## LaYAgAl [P4mm], (110)-oriented surface, film thickness 5.0 Å
DFT (PBEsol) results
density of states within about 0.2 eV of the Fermi energy: 1.276 states/eV per atom

## YNiGa [Pnma]
DFT (PBEsol) results
density of states within about 0.4 eV of the Fermi energy: 0.673 states/eV per atom